Within r2SCAN, Sr3Au2 (P4/mbm, #127) is found to have an absorption of a small sphere in water (400 to 700 nm) of 49 μm²/μm³ and an absorption of a small sphere in water (700 to 1350 nm) of 5.5 μm²/μm³.
Within r2SCAN, Zr5NbN6 (C2/m, #12) is found to have a resistivity times mean free path along worst axis of 10.5 ×10⁻¹⁶ Ω m².
Within r2SCAN, NaLaRhH5 (P4/nmm, #129) is found to have an energy above hull of 56 meV/atom, a cohesive energy of 3.27 eV/atom and a density of 4.39 g/cm³.
ordered SrMg1.5Zn0.5 (R-3m, #166) was studied in r2SCAN, where its absorption of a small sphere in water (400 to 700 nm) equals 37 μm²/μm³ and its absorption of a small sphere in water (700 to 1350 nm) equals 3.4 μm²/μm³.
Within r2SCAN, Sr3Rh2Zn2 (Pbcm, #57) is found to have a mean Bader basin volume (Sr) of 21.2 Å³, a mean Bader basin volume (Rh) of 29.6 Å³ and a mean Bader basin volume (Zn) of 25.1 Å³.
Within r²SCAN+rVV10, IrInH6 (C2) is found to have a nearest neighbours (Ir–H) of 1.65 Å and a nearest neighbours (In–H) of 2.16 Å.
Within HSE06, chalcopyrite CuBSe2 is found to have a theoretical band gap of 2.39 eV.
Within r2SCAN, Rb3B6O10Br (R3m, #160) is found to have an electron density of states mass of 0.47 m_e, an effective density of conduction states at 300 K of 8.1e+18 per cm³, a distance to the next conduction band of 1.11 eV, a hole mass of 6.7 m_e, a hole density of states mass of 20 m_e and an effective density of valence states at 300 K of 2.2e+21 per cm³.
SrEu(OH)2Br2 (Cm, #8) was studied in r2SCAN, where its theoretical band gap equals 0.64 eV.
NaIn3F6 (Fm-3m, #225) was studied in r2SCAN, where its energy of formation equals -2.43 eV per atom.
Within r2SCAN, Sc6Fe2Si (Immm, #71) is found to have a states at the Fermi level of 0.72 per eV per atom.
C5H16Cl2O9P2Zn (P-1, #2) was studied in r²SCAN+rVV10, where its electron mass (at 9° from [111]) equals 15 m_e, its electron mass (at 12° from [10−1]) equals 22 m_e and its electron mass (at 19° from [1−10]) equals 28 m_e.
Within r2SCAN, Ag6Zn6In (P6/mmm, #191) is found to have a reflectance (450 nm) of 76 %, a reflectance (550 nm) of 77 %, a reflectance (633 nm) of 80 % and a reflectance (650 nm) of 80 %.
Within r²SCAN+rVV10, NaPtCl5 (C2/c) is found to have a mean Bader charge (Na) of 0.90 e, a mean Bader charge (Pt) of 1.07 e and a mean Bader charge (Cl) of -0.39 e.
Within r²SCAN+rVV10, Sr3TaP4 (Pnma, #62) is found to have a mean Bader basin volume (Sr) of 19.8 Å³, a mean Bader basin volume (Ta) of 17.1 Å³ and a mean Bader basin volume (P) of 32.3 Å³.
Within r2SCAN, La2CuAl3 (P63/mmc, #194) is found to have an elastic constant (C11) of 130 GPa, an elastic constant (C12) of 37.2 GPa, an elastic constant (C13) of 53.0 GPa, an elastic constant (C33) of 104 GPa and an elastic constant (C44) of 37.8 GPa.